First-principles data

At the RPBE on rescaled rev-vdW-DF2 geometries level, interstitial sulfur just below the aluminum-terminated (100) surface of RuAl (1.4 S atoms/nm², lowest-energy site 2.15–4.3 Å below the surface) (remark: the same calculation in rev-vdW-DF2 missed its lab check on pure metals) shows an absorption energy (S taken from gaseous H2S minus H2, negative if exothermic) of 3.10 eV and an energy relative to S on the surface of 4.53 eV.